Relaxed structures from a DFT study of a Si vacancy near the interface of SiO2 on Si0.75Ge0.25(001) strained to Si

They can include metastable forms and reference structures, such as a clean host or a free molecule. Learned potentials proposed many of the starting structures, and made any amorphous part.

A periodic cell (Ge20H6O69Si112, charge -4), relaxed in r2SCAN:
207
Lattice="10.8886 0 0 0 10.8886 0 0.5327 0.1803 30.2467" pbc="T T T"
O 2.847 8.232 0.093
O 8.356 2.739 0.22
Si 1.701 7.154 0.629
Si 3.96 9.338 0.648
Si 1.355 1.342 0.741
Si 4.451 4.134 0.69
Si 7.292 1.609 0.806
Si 7.521 7.425 0.808
Si 9.194 9.138 0.781
Si 9.459 3.786 0.888
Si 2.844 5.439 1.841
Si 5.611 8.239 1.937
Si 2.866 0.056 1.978
Si 8.369 5.543 1.986
Si 0.129 8.241 1.99
Si 5.732 2.804 2.089
Si 8.327 10.869 2.106
Si 0.064 2.599 2.191
Si 4.246 1.434 3.325
Si 1.547 4.065 3.297
Si 4.229 6.816 3.25
Si 7.06 4.176 3.422
Si 9.738 6.836 3.386
Si 1.521 9.569 3.36
Si 6.896 9.561 3.414
Si 9.624 1.297 3.547
Si 2.909 8.183 4.645
Si 2.912 2.779 4.692
Ge 0.169 5.402 4.74
Ge 5.555 5.466 4.735
Si 8.338 8.204 4.688
Ge 5.532 0.027 4.777
Si 8.337 2.779 4.787
Ge 0.149 10.828 4.844
Ge 1.56 1.412 6.142
Ge 1.573 6.832 6.119
Ge 6.989 6.862 6.136
Si 4.186 9.501 6.138
Ge 6.957 1.42 6.175
Si 4.219 4.086 6.153
Si 9.695 4.064 6.183
Si 9.639 9.472 6.194
Si 0.152 2.726 7.543
Si 5.565 2.763 7.541
Si 2.899 5.441 7.531
Si 8.335 5.432 7.503
Si 0.144 8.14 7.521
Si 5.574 8.2 7.51
Si 2.872 10.868 7.513
Si 8.311 10.876 7.529
Si 4.207 1.375 8.857
Si 9.661 1.362 8.885
Si 1.536 4.069 8.88
Si 6.983 4.089 8.876
Si 4.241 6.834 8.885
Si 9.671 6.791 8.878
Si 1.521 9.5 8.873
Si 6.943 9.527 8.893
Si 2.894 2.725 10.248
Si 8.312 8.15 10.226
Si 8.334 2.748 10.254
Ge 11.026 5.396 10.271
Ge 5.612 5.452 10.276
Si 2.912 8.199 10.266
Ge 10.988 10.818 10.263
Ge 5.536 10.9 10.271
Ge 1.536 1.327 11.63
Si 4.245 4.064 11.647
Ge 6.942 1.411 11.668
Si 9.657 4.056 11.699
Ge 1.541 6.82 11.65
Ge 7.013 6.82 11.733
Si 9.615 9.442 11.664
Si 4.231 9.529 11.727
Si 11.04 2.67 12.996
Si 2.955 5.446 13.012
Si 10.925 8.037 13.032
Si 8.221 10.802 12.985
Si 5.578 2.793 13.098
Si 8.423 5.468 13.138
Si 5.689 8.277 13.104
Si 2.825 10.85 13.102
Si 9.625 1.25 14.243
Si 1.553 4.058 14.282
Si 4.188 1.402 14.413
Si 4.302 6.891 14.356
Si 1.357 9.433 14.354
Si 6.99 4.149 14.474
Si 9.533 6.951 14.615
Si 7.075 9.51 14.611
Si 10.525 10.438 15.616
Si 8.303 2.569 15.656
Si 2.978 2.898 15.744
Ge 11.035 5.359 15.663
Si 2.772 8.104 15.677
Ge 5.481 10.896 15.812
Ge 5.823 5.793 15.866
Si 8.698 9.206 16.686
O 0.312 0.306 16.928
Si 10.036 3.548 16.85
O 2.163 2.161 16.999
Si 4.18 4.526 16.983
Si 1.756 6.453 17.017
Si 7.2 1.04 17.094
Si 3.913 9.575 17.068
Si 0.623 1.819 17.398
Ge 7.057 7.38 17.468
O 8.121 10.628 17.491
O 2.966 5.477 17.589
H 2.954 10.472 17.774
O 9.738 8.654 17.966
O 4.928 3.791 18.248
H 9.623 3.944 18.213
O 1.02 7.091 18.332
O 6.822 1.919 18.453
Si 5.316 8.551 18.604
Si 10.472 7.572 18.895
O 0.489 1.743 19.016
Si 6.258 3.322 19.03
O 7.414 4.461 19.091
O 9.534 6.257 19.151
Si 7.917 6.015 19.312
O 5.858 9.858 19.5
O 4.68 7.551 19.783
O 10.857 8.207 20.355
Si 10.872 1.347 20.462
O 5.752 3.076 20.549
O 9.252 1.218 20.7
O 7.736 6.286 20.95
O 0.592 10.779 20.869
Si 5.564 10.413 20.979
O 4.547 0.777 21.07
O 3.164 2.954 21.273
O 0.511 2.53 21.414
Si 4.535 7.67 21.381
Si 10.805 9.407 21.404
Si 4.644 2.346 21.452
O 6.949 10.953 21.615
Si 8.527 0.263 21.8
O 1.533 4.925 21.839
O 3.02 7.231 21.77
O 4.883 9.198 21.831
O 9.243 9.702 21.759
Si 1.767 3.31 22.024
O 5.524 6.697 22.214
Si 7.024 6.121 22.38
Si 2.333 6.068 22.651
O 0.692 9.039 22.774
O 6.981 4.563 22.857
O 5.173 2.567 22.977
O 8.765 0.913 23.262
O 3.511 5.26 23.413
O 1.768 2.809 23.557
O 7.742 6.966 23.58
Si 6.204 3.503 23.804
O 1.381 6.731 23.774
Si 0.655 8.138 24.103
H 2.224 3.307 24.242
O 10.029 7.829 24.515
O 7.221 2.547 24.615
Si 8.133 1.216 24.708
O 5.384 4.347 24.92
Si 3.991 5.149 24.94
Si 8.597 7.248 24.926
O 7.237 10.823 25.177
O 1.396 8.886 25.314
O 2.812 4.284 25.645
O 4.16 6.621 25.553
O 9.374 1.514 25.701
O 8.779 5.85 25.734
O 7.933 8.37 25.902
O 5.439 8.913 26.022
H 2.927 10.698 26.135
Si 6.909 9.597 26.198
O 0.784 2.771 26.437
Si 2.149 9.542 26.592
Si 4.545 7.719 26.683
Si 10.171 2.295 26.874
Si 2.067 3.626 26.928
O 9.342 3.655 27.202
Si 8.987 5.242 27.229
O 3.175 8.413 27.195
O 3.146 2.654 27.624
O 5.291 4.217 27.663
O 1.053 10.027 27.671
O 6.984 10.235 27.683
O 5.368 6.898 27.818
O 1.659 4.844 27.883
O 10.209 6.063 27.927
O 5.42 1.492 27.955
O 7.595 5.445 28.01
O 10.332 1.233 28.08
Si 4.616 2.86 28.281
Si 6.024 5.505 28.366
Si 6.185 0.284 28.758
Si 0.588 5.589 28.849
Si 11.071 10.84 28.784
O 10.005 9.824 29.442
O 1.384 6.804 29.537
O 5.115 10.239 29.528
H 7.748 7.336 29.624
O 7.235 1.002 29.728
O 4.511 3.137 29.859
O 10.912 4.501 29.875
O 1.131 0.467 29.962
O 5.809 5.391 29.96
H 2.423 2.564 30.105

A periodic cell (Ge20H6O69Si112), relaxed in r2SCAN:
207
Lattice="10.8886 0 0 0 10.8886 0 0.5327 0.1803 30.2467" pbc="T T T"
O 2.827 8.221 0.153
O 8.321 2.745 0.262
Si 1.667 7.134 0.615
Si 3.947 9.345 0.631
Si 1.318 1.287 0.686
Si 4.438 4.141 0.658
Si 7.254 1.596 0.786
Si 7.491 7.411 0.766
Si 9.186 9.145 0.756
Si 9.449 3.798 0.855
Si 2.826 5.433 1.849
Si 5.604 8.227 1.938
Si 2.842 0.061 1.986
Si 8.344 5.554 1.988
Si 0.122 8.238 1.998
Si 5.703 2.801 2.089
Si 8.308 10.877 2.107
Si 0.051 2.591 2.164
Si 4.232 1.425 3.343
Si 1.513 4.069 3.306
Si 4.221 6.8 3.262
Si 7.021 4.186 3.423
Si 9.723 6.832 3.397
Si 1.49 9.586 3.374
Si 6.873 9.567 3.417
Si 9.623 1.3 3.54
Si 2.89 2.781 4.723
Si 2.893 8.194 4.668
Si 8.319 8.21 4.733
Ge 5.531 0.04 4.799
Si 8.33 2.786 4.798
Ge 0.166 5.418 4.76
Ge 5.546 5.479 4.762
Ge 0.135 10.852 4.869
Ge 1.558 6.845 6.135
Ge 1.539 1.423 6.175
Ge 6.951 1.432 6.186
Si 4.206 4.1 6.171
Si 9.687 4.084 6.194
Ge 6.96 6.866 6.168
Si 4.177 9.522 6.155
Si 9.627 9.502 6.222
Si 8.329 5.455 7.535
Si 0.151 8.175 7.545
Si 2.871 10.896 7.549
Si 0.142 2.751 7.58
Si 5.57 2.776 7.561
Si 2.886 5.466 7.561
Si 5.56 8.22 7.553
Si 8.296 10.909 7.575
Si 4.208 1.406 8.891
Si 9.665 1.378 8.934
Si 1.519 4.102 8.919
Si 6.983 4.093 8.907
Si 4.226 6.848 8.932
Si 9.662 6.839 8.89
Si 1.529 9.521 8.914
Si 6.902 9.575 8.937
Si 8.309 8.215 10.236
Si 8.32 2.744 10.306
Si 2.895 2.759 10.277
Ge 5.612 5.457 10.289
Ge 11.015 5.467 10.283
Si 2.904 8.22 10.332
Ge 5.495 10.932 10.343
Ge 11.025 10.854 10.305
Ge 1.585 1.342 11.68
Ge 6.922 1.411 11.742
Si 4.242 4.094 11.674
Si 9.671 4.099 11.679
Ge 1.52 6.847 11.714
Ge 6.989 6.877 11.694
Si 9.624 9.495 11.683
Si 4.176 9.572 11.822
Si 11.113 2.768 12.957
Si 2.967 5.491 13.042
Si 5.526 2.785 13.143
Si 8.333 5.463 13.064
Si 10.929 8.13 13.085
Si 5.686 8.283 13.116
Si 8.294 10.852 13.054
Si 2.744 10.854 13.278
Si 9.621 1.499 14.196
Si 1.662 4.025 14.308
Si 6.882 4.263 14.429
Si 4.217 7.003 14.387
Si 4.256 1.332 14.541
Si 9.691 6.719 14.524
Si 1.119 9.507 14.603
Si 7.16 9.451 14.613
Si 8.325 2.858 15.556
Ge 0.331 5.336 15.72
Si 3.043 2.867 15.841
Ge 5.686 5.807 15.826
Si 2.74 8.222 15.793
Ge 5.705 10.86 15.903
Si 10.271 10.922 15.866
Si 8.584 8 16.192
O 8.853 10.986 16.837
O 0.552 0.458 16.908
Si 7.533 1.159 16.904
Si 10.077 3.63 16.874
Si 4.242 4.467 17.022
Si 1.891 6.46 17.111
Si 4.016 9.659 17.127
O 2.224 2.354 17.198
O 9.803 8.303 17.348
Si 0.687 1.957 17.529
Ge 6.869 7.118 17.573
O 3.067 5.447 17.673
H 3.149 10.667 17.797
O 5.158 3.686 18.128
H 9.646 4.068 18.207
O 7.125 1.834 18.364
O 1.051 7.026 18.386
Si 10.437 7.549 18.675
Si 5.335 8.582 18.679
Si 6.42 3.164 19.003
O 0.381 1.798 19.089
O 9.498 6.278 19.063
O 7.547 4.322 19.177
Si 7.941 5.891 19.369
O 5.968 9.826 19.57
O 4.682 7.552 19.787
O 10.614 8.505 19.955
O 5.795 2.856 20.448
Si 10.819 1.39 20.564
O 9.201 1.265 20.78
O 0.537 10.817 20.927
O 7.769 6.253 20.955
Si 5.572 10.386 21.05
O 4.487 0.692 21.072
O 3.182 2.941 21.187
Si 10.694 9.414 21.278
Si 4.635 2.273 21.406
Si 4.538 7.631 21.405
O 0.511 2.557 21.481
O 9.156 9.694 21.715
O 6.905 11.009 21.709
O 3.024 7.203 21.77
Si 8.493 0.272 21.865
O 1.557 4.904 21.857
O 4.916 9.144 21.866
Si 1.824 3.295 22.03
O 5.536 6.627 22.17
Si 7.033 6.074 22.39
O 0.585 8.782 22.536
Si 2.348 6.046 22.676
O 6.991 4.513 22.827
O 5.17 2.55 22.914
O 8.816 0.84 23.335
O 3.537 5.234 23.408
O 1.915 2.737 23.536
O 7.731 6.935 23.576
Si 6.199 3.456 23.774
O 1.411 6.711 23.811
Si 0.619 8.109 24.005
H 2.352 3.231 24.235
O 10.014 7.815 24.502
O 7.211 2.501 24.582
Si 8.121 1.181 24.744
O 5.391 4.29 24.905
Si 4.01 5.111 24.935
Si 8.586 7.232 24.922
O 1.354 9.008 25.127
O 7.206 10.8 25.197
O 4.198 6.583 25.538
O 2.822 4.26 25.645
O 8.775 5.833 25.731
O 9.323 1.498 25.776
O 7.9 8.339 25.901
O 5.399 8.91 26.041
H 2.881 10.73 26.119
Si 6.88 9.567 26.199
O 0.743 2.785 26.442
Si 2.081 9.557 26.475
Si 4.486 7.713 26.656
Si 10.14 2.305 26.906
Si 2.038 3.629 26.911
O 3.071 8.389 27.078
Si 8.944 5.245 27.231
O 9.308 3.66 27.261
O 0.972 9.994 27.586
O 3.095 2.658 27.655
O 5.241 4.227 27.669
O 6.959 10.209 27.695
O 1.631 4.867 27.855
O 5.269 6.917 27.852
O 5.392 1.498 27.961
O 7.539 5.482 27.994
O 10.149 6.075 27.963
O 10.336 1.256 28.133
Si 4.575 2.862 28.272
Si 5.968 5.529 28.344
Si 6.158 0.278 28.731
Si 11.054 10.808 28.733
Si 0.558 5.593 28.817
O 9.98 9.805 29.432
O 1.343 6.804 29.546
O 5.086 10.247 29.531
H 7.75 7.347 29.578
O 7.207 0.979 29.731
O 1.139 0.363 29.945
O 4.486 3.132 29.867
O 10.917 4.496 29.87
O 5.788 5.405 29.958
H 2.399 2.507 30.06

A periodic cell (Ge20H6O69Si112, charge -1, net moment 1 μB), relaxed in r2SCAN:
207
Lattice="10.8886 0 0 0 10.8886 0 0.5327 0.1803 30.2467" pbc="T T T"
O 2.819 8.198 0.127
O 8.329 2.709 0.235
Si 4.42 4.108 0.641
Si 1.66 7.107 0.584
Si 3.94 9.32 0.607
Si 1.287 1.29 0.702
Si 7.461 7.378 0.741
Si 9.152 9.104 0.731
Si 7.256 1.567 0.763
Si 9.44 3.779 0.83
Si 2.816 5.411 1.824
Si 5.585 8.201 1.917
Si 2.829 0.037 1.952
Si 8.322 5.523 1.954
Si 0.103 8.204 1.955
Si 5.692 2.765 2.056
Si 8.299 10.846 2.081
Si 0.046 2.606 2.168
Si 4.209 6.77 3.237
Si 4.219 1.395 3.309
Si 1.506 4.067 3.298
Si 1.476 9.551 3.33
Si 7.007 4.149 3.392
Si 9.707 6.8 3.356
Si 6.856 9.545 3.385
Si 9.618 1.27 3.508
Si 2.873 8.162 4.634
Si 2.879 2.752 4.686
Ge 0.144 5.402 4.738
Ge 5.535 5.443 4.73
Si 8.302 8.179 4.683
Si 8.314 2.745 4.767
Ge 0.127 10.811 4.83
Ge 5.511 10.9 4.767
Ge 1.527 1.388 6.127
Si 4.191 4.066 6.135
Ge 1.539 6.821 6.108
Ge 6.954 6.836 6.121
Si 4.159 9.489 6.116
Ge 6.93 1.395 6.157
Si 9.669 4.048 6.156
Si 9.609 9.458 6.173
Si 5.545 2.741 7.529
Si 11.02 2.712 7.53
Si 2.867 5.43 7.519
Si 8.31 5.42 7.492
Si 11.004 8.131 7.514
Si 5.55 8.185 7.501
Si 2.847 10.86 7.503
Si 8.284 10.863 7.525
Si 9.641 1.347 8.873
Si 4.182 1.36 8.852
Si 1.509 4.053 8.875
Si 6.953 4.074 8.861
Si 4.213 6.815 8.87
Si 9.655 6.764 8.87
Si 1.483 9.498 8.855
Si 6.908 9.518 8.888
Si 2.871 2.714 10.249
Si 8.306 2.728 10.235
Si 8.289 8.133 10.202
Si 2.867 8.185 10.232
Ge 5.577 5.427 10.252
Ge 11.005 5.374 10.272
Ge 10.984 10.83 10.254
Ge 5.507 10.894 10.268
Ge 1.515 1.333 11.646
Si 4.221 4.053 11.647
Ge 1.532 6.793 11.633
Si 9.599 9.447 11.614
Ge 6.911 1.41 11.654
Si 9.64 4.015 11.685
Ge 6.966 6.802 11.682
Si 4.158 9.526 11.685
Si 8.195 10.782 12.938
Si 11.01 2.648 13.035
Si 2.935 5.434 13.022
Si 10.925 8.057 12.976
Si 5.61 8.253 13.011
Si 5.557 2.781 13.102
Si 8.348 5.413 13.075
Si 2.799 10.848 13.117
Si 9.574 1.198 14.254
Si 1.534 4.056 14.307
Si 4.296 6.883 14.349
Si 4.205 1.368 14.434
Si 1.334 9.403 14.355
Si 6.968 4.133 14.49
Si 9.546 6.869 14.458
Si 7.059 9.399 14.452
Si 10.525 10.415 15.644
Si 8.309 2.568 15.666
Ge 11.016 5.387 15.724
Si 2.777 8.107 15.669
Si 3.012 2.915 15.778
Ge 5.571 10.828 15.794
Ge 5.866 5.841 15.871
O 0.413 0.342 16.845
Si 10.038 3.54 16.875
Si 4.209 4.577 17.003
Si 3.954 9.563 17.042
Si 7.216 1.067 17.126
O 2.203 2.227 17.055
Si 1.764 6.5 17.051
Si 8.86 9.28 17.076
Si 0.665 1.832 17.416
Ge 7.145 7.424 17.503
O 2.966 5.503 17.577
O 8.178 10.708 17.621
H 3.032 10.511 17.729
H 9.605 3.922 18.234
O 4.939 3.86 18.272
O 9.838 8.783 18.334
O 6.791 1.966 18.437
O 1.071 7.147 18.379
Si 5.351 8.569 18.603
O 0.478 1.664 19.005
Si 6.263 3.369 19.054
O 7.433 4.501 19.076
Si 10.582 7.564 19.105
O 9.61 6.259 19.202
Si 7.988 6.025 19.347
O 5.858 9.889 19.471
O 4.744 7.527 19.742
Si 10.892 1.296 20.476
O 5.772 3.107 20.564
O 11.005 8.094 20.581
O 9.275 1.16 20.699
O 0.633 10.738 20.888
O 7.761 6.304 20.956
Si 5.576 10.409 20.975
O 4.59 0.791 21.065
O 3.182 2.953 21.257
Si 4.547 7.649 21.347
O 0.529 2.511 21.378
Si 4.662 2.358 21.46
Si 10.875 9.395 21.521
O 6.98 10.885 21.607
O 3.031 7.2 21.701
Si 8.552 0.214 21.81
O 1.536 4.909 21.813
O 4.872 9.184 21.784
O 9.292 9.661 21.788
Si 1.777 3.297 22.003
O 5.532 6.682 22.184
Si 7.03 6.118 22.383
Si 2.342 6.057 22.612
O 7.003 4.561 22.851
O 0.73 9.133 22.928
O 5.185 2.575 22.984
O 8.765 0.892 23.26
O 3.521 5.258 23.387
O 1.768 2.787 23.531
O 7.727 6.975 23.578
O 1.407 6.735 23.735
Si 6.221 3.508 23.807
H 2.258 3.263 24.208
Si 0.671 8.105 24.163
O 10.041 7.748 24.517
O 7.232 2.546 24.619
Si 8.12 1.196 24.698
O 5.399 4.367 24.914
Si 3.987 5.137 24.916
Si 8.59 7.223 24.922
O 7.208 10.809 25.157
O 1.372 8.757 25.447
O 2.821 4.241 25.612
O 4.11 6.599 25.569
O 9.354 1.457 25.713
O 8.717 5.814 25.73
O 7.952 8.362 25.896
O 5.442 8.87 25.986
H 2.885 10.659 26.14
Si 6.903 9.569 26.159
O 0.77 2.731 26.411
Si 2.157 9.493 26.649
Si 4.551 7.693 26.674
Si 10.163 2.255 26.855
Si 2.055 3.59 26.877
O 9.34 3.616 27.201
Si 8.963 5.197 27.206
O 3.224 8.41 27.265
O 3.119 2.618 27.604
O 5.274 4.183 27.658
O 6.963 10.198 27.658
O 1.65 4.81 27.843
O 5.394 6.869 27.8
O 1.089 9.987 27.763
O 5.396 1.466 27.949
O 10.184 6.034 27.9
O 7.597 5.38 28.044
O 10.337 1.206 28.085
Si 4.582 2.83 28.253
Si 6.019 5.469 28.339
Si 6.165 0.248 28.711
Si 0.572 5.554 28.785
Si 11.019 10.791 28.786
O 9.919 9.763 29.398
O 1.355 6.77 29.503
O 5.098 10.209 29.506
H 7.72 7.327 29.551
O 7.218 0.948 29.704
O 4.452 3.109 29.843
O 10.905 4.475 29.84
O 5.782 5.369 29.945
H 2.353 2.43 29.979
O 0.963 0.371 30.082

A periodic cell (Ge20H6O69Si112), relaxed in r2SCAN:
207
Lattice="10.8886 0 0 0 10.8886 0 0.5327 0.1803 30.2467" pbc="T T T"
O 8.333 2.717 0.244
O 2.818 8.206 0.156
Si 1.665 7.111 0.604
Si 3.938 9.328 0.63
Si 1.284 1.27 0.709
Si 4.39 4.107 0.65
Si 7.448 7.38 0.741
Si 9.141 9.099 0.732
Si 7.253 1.577 0.76
Si 9.454 3.778 0.837
Si 2.804 5.415 1.846
Si 8.319 5.527 1.945
Si 5.58 8.203 1.929
Si 2.829 0.044 1.971
Si 0.089 8.207 1.96
Si 5.679 2.766 2.052
Si 8.288 10.848 2.078
Si 0.048 2.601 2.174
Si 4.197 6.78 3.243
Si 4.212 1.405 3.321
Si 1.491 4.072 3.309
Si 1.459 9.56 3.333
Si 6.994 4.159 3.376
Si 9.689 6.806 3.36
Si 6.845 9.552 3.391
Si 9.604 1.276 3.504
Si 2.858 8.172 4.633
Si 2.865 2.761 4.695
Ge 0.124 5.41 4.742
Ge 5.522 5.448 4.719
Si 8.28 8.182 4.691
Si 8.298 2.759 4.753
Ge 0.107 10.823 4.828
Ge 5.5 10.906 4.774
Ge 1.504 1.4 6.129
Ge 6.918 1.415 6.147
Si 4.177 4.084 6.13
Ge 1.518 6.837 6.104
Ge 6.921 6.837 6.125
Si 4.138 9.499 6.117
Si 9.643 4.06 6.153
Si 9.584 9.477 6.165
Si 10.99 2.726 7.528
Si 5.529 2.757 7.515
Si 2.849 5.447 7.51
Si 8.28 5.425 7.493
Si 5.518 8.189 7.506
Si 10.983 8.16 7.495
Si 2.824 10.871 7.501
Si 8.262 10.881 7.518
Si 4.162 1.382 8.829
Si 9.616 6.811 8.832
Si 9.625 1.349 8.875
Si 1.483 4.079 8.855
Si 6.931 4.067 8.868
Si 4.169 6.833 8.887
Si 1.451 9.518 8.857
Si 6.873 9.541 8.87
Si 2.842 2.726 10.213
Si 8.27 2.691 10.241
Ge 5.556 5.441 10.238
Ge 10.968 5.432 10.209
Si 8.283 8.195 10.182
Ge 5.455 10.894 10.248
Si 2.797 8.201 10.254
Ge 10.983 10.862 10.277
Si 9.637 4.044 11.584
Si 4.179 4.059 11.6
Ge 6.945 6.867 11.62
Si 9.595 9.48 11.64
Ge 6.881 1.334 11.665
Ge 1.531 1.36 11.668
Ge 1.43 6.825 11.656
Si 4.061 9.581 11.686
Si 2.864 5.441 12.949
Si 8.316 5.412 12.93
Si 5.51 8.266 12.93
Si 5.488 2.727 13.02
Si 11.037 2.761 12.96
Si 8.222 10.772 13.018
Si 10.882 8.131 13.073
Si 2.739 10.871 13.227
Si 9.55 1.426 14.154
Si 6.854 4.179 14.248
Si 4.183 6.89 14.233
Si 1.55 4.095 14.317
Si 9.553 6.714 14.442
Si 4.218 1.384 14.491
Si 6.865 9.424 14.454
Si 1.306 9.39 14.568
Si 8.307 2.879 15.474
Ge 5.818 5.843 15.589
Ge 11.137 5.477 15.749
Si 7.686 7.52 15.698
O 11.082 9.881 15.714
Si 2.999 2.929 15.795
Si 2.902 8.142 15.756
Ge 5.668 10.937 15.878
Si 10.243 0.358 16.086
Si 9.998 3.749 16.849
Si 7.496 1.259 16.906
O 8.803 0.208 16.967
O 2.09 2.172 16.971
Si 4.293 4.593 17.006
Si 1.872 6.561 17.142
Si 4.244 9.491 17.127
Si 0.503 1.915 17.316
O 3.074 5.524 17.631
H 3.314 10.303 17.972
H 9.429 4.136 18.14
Ge 7.87 7.687 18.085
O 5.186 3.882 18.17
O 7.095 1.996 18.331
O 1.111 7.176 18.443
O 9.533 8.381 18.516
O 11.193 1.421 18.843
Si 5.75 8.692 18.753
Si 6.431 3.306 19.038
O 7.553 4.456 19.286
Si 10.628 7.446 19.273
Si 8.263 5.876 19.631
O 9.902 5.998 19.566
O 5.96 10.086 19.592
O 5.102 7.582 19.796
Si 10.883 1.338 20.409
O 5.831 2.909 20.469
O 11.104 8.174 20.647
O 9.287 1.269 20.77
O 0.645 10.835 20.948
O 0.627 2.667 21.04
Si 5.627 10.488 21.126
O 4.524 0.765 21.231
O 3.257 3.046 21.167
O 7.952 6.258 21.179
Si 4.734 7.656 21.383
Si 4.679 2.36 21.456
O 3.191 7.23 21.614
Si 10.887 9.481 21.566
O 1.62 5.024 21.677
O 6.997 0.157 21.76
Si 1.812 3.405 21.831
O 9.288 9.737 21.765
Si 8.589 0.308 21.887
O 5.038 9.175 21.874
O 5.636 6.643 22.248
Si 2.424 6.135 22.531
Si 7.121 6.097 22.549
O 5.193 2.649 22.961
O 7.084 4.538 22.985
O 0.683 9.254 23.006
O 8.86 0.937 23.348
O 1.675 2.857 23.339
O 3.534 5.296 23.363
O 1.471 6.844 23.613
O 7.741 6.999 23.736
Si 6.218 3.495 23.875
H 2.11 3.302 24.074
Si 0.708 8.148 24.174
O 10.112 7.706 24.578
O 7.173 2.48 24.684
Si 8.128 1.176 24.762
O 5.358 4.355 24.946
Si 3.95 5.137 24.905
Si 8.663 7.224 25.042
O 7.251 10.748 25.155
O 2.755 4.235 25.544
O 1.441 8.749 25.465
O 4.071 6.582 25.597
O 9.31 1.451 25.825
O 8.769 5.796 25.812
O 8.052 8.367 26.024
O 5.508 8.801 25.961
Si 6.941 9.539 26.193
H 2.899 10.69 26.17
O 0.753 2.718 26.394
Si 4.574 7.676 26.677
Si 2.197 9.505 26.674
Si 2.031 3.596 26.842
Si 10.17 2.251 26.921
O 9.373 3.614 27.301
Si 8.978 5.188 27.294
O 3.285 8.445 27.286
O 3.109 2.645 27.574
O 5.278 4.178 27.676
O 6.935 10.207 27.673
O 1.624 4.82 27.805
O 5.409 6.856 27.808
O 1.116 9.972 27.788
O 5.361 1.469 27.969
O 10.169 6.052 28
O 10.396 1.211 28.148
O 7.598 5.36 28.104
Si 4.557 2.84 28.258
Si 6.016 5.46 28.366
Si 6.147 0.261 28.724
Si 0.594 5.549 28.809
Si 11.043 10.765 28.816
O 9.919 9.745 29.399
O 1.398 6.758 29.513
O 5.094 10.224 29.538
H 7.69 7.342 29.553
O 7.214 0.971 29.697
O 4.398 3.125 29.847
H 2.316 2.381 29.942
O 10.964 4.456 29.873
O 5.755 5.373 29.969
O 0.968 0.303 30.143
